First-principles data

Q: What does SevenNet-l3i5 (machine-learned potential) give for CoNi3Al8 (P4/mmm)?
A: The enthalpy of formation is -0.42 eV/atom.

Q: What does GGA-PBEsol give for monoclinic ordered Hf0.5Zr0.5O2 (P21/c, monoclinic)?
A: The enthalpy of formation is -3.56 eV/atom.

Q: What does GGA-PBE give for tetragonal BaNi2GeSi (I4mm, tetragonal)?
A: The enthalpy of formation is -0.48 eV/atom.

Q: What does vdW-DF-C09 give for monoclinic MoV3O8 (Cm, monoclinic)?
A: The enthalpy of formation is -2.57 eV/atom.

When NaBO2 (R-3c) is measured, the formation enthalpy is -977 kJ/mol (298 K).
Task: estimate the GGA-PBE result for orthorhombic NaBO2 (Amm2, orthorhombic).
Answer: enthalpy of formation -2.07 eV/atom

Q: What does r²SCAN give for trigonal ordered Ga0.5Al0.5N (P3m1, trigonal)?
A: The enthalpy of formation is -1.14 eV/atom.

Q: What does PET-OMat-S (machine-learned potential) give for hexagonal HfZr2N3 (P63/mmc, hexagonal)?
A: The enthalpy of formation is -1.77 eV/atom.

Task: estimate the GGA-PBE result for Co2PtNi (Cmmm).
Answer: enthalpy of formation -0.03 eV/atom

Q: What does LAK give for cubic Zr4Co7Ge6 (Im-3m, cubic) (remark: doubtful: it includes the strain energy of another functional's geometry)?
A: The enthalpy of formation is -0.35 eV/atom.

Task: estimate the GGA-PBE result for cubic Mn6IrFeN2 (Fm-3m, cubic).
Answer: enthalpy of formation -0.14 eV/atom

Task: estimate the PBE+U result for MnNiMo2O8 (C2/m).
Answer: enthalpy of formation -1.96 eV/atom

Q: What does r²SCAN give for Rb5Cl4I (P4/mmm) (remark: doubtful: it includes the strain energy of another functional's geometry)?
A: The enthalpy of formation is -2.02 eV/atom.